* Co5Ga8 (#217): DFT-LDA V/N 12.0 Å³/atom
* RbBeSb (#139): r2SCAN meta-GGA V/N 45.0 Å³/atom
* Ru2SiO7 (#15): r²SCAN+rVV10 V/N 9.5 Å³/atom
* GeMoO4 (#12): r2SCAN meta-GGA V/N 10.2 Å³/atom
* Cu3NiO4 (#123): r²SCAN+U V/N 9.7 Å³/atom
* Ti5CN4 (#87): r2SCAN meta-GGA V/N 9.6 Å³/atom
* Ni5Pd10B2 (#87): r2SCAN meta-GGA V/N 13.1 Å³/atom
* TiVO4 (#38): r²SCAN+U V/N 10.2 Å³/atom